First-principles data

DFT-r2SCAN run on RhNiP in P4/nmm finished: unit cell dimension a = 3.491 Å, c-axis lattice parameter = 5.831 Å, volumetric mass density = 8.998 g/cm³, mean nearest-neighbour distance = 2.251 Å, smallest interatomic separation = 2.244 Å
DFT-PBEsol run on Rb6TeSe5 in P31m finished: average volume per atom = 39 Å³ per atom
PBEsol+DMFT run on RuIrO4 in I41md, neutral vacant Ru site (VRu), 24 atoms per supercell finished: maximum long-time d-shell magnetic moment in the paramagnetic phase = 0.723 μ_B, largest instantaneous d-shell magnetic moment = 1.753 μ_B
PET-OMat-S (machine-learned potential) run on CoPdSb2 in P-3m1 finished: elastic modulus C44 = 53.52 GPa, VRH Poisson's ratio = 0.336, isotropic aggregate V_P = 4.371 km/s, polycrystalline transverse sound velocity = 2.175 km/s, Debye temperature from elastic constants = 272.9 K
MVS run on (100)-oriented Pd5Au surface in C2/m, 9.0 Å thick film finished: E_vac − E_F = 5.2 eV
AM05 run on (001)-oriented Rb2PdH2 surface in I4/mmm, 6.3 Å thick film finished: surface energy per unit area = 0.1 J/m²
BEEF-vdW run on La2CoGe2 in C2/m, neutral Co on the Ge site (CoGe) (9-fold site), 30 atoms per supercell, pure elements as reference (remark: doubtful: it includes the strain energy of another functional's geometry) finished: E_form = 1.8 eV
DFT-PBEsol run on Mn3Fe3Ni4 in P4/mmm (remark: doubtful) finished: polycrystalline transverse sound velocity = 3.756 km/s, Debye temperature from elastic constants = 567.1 K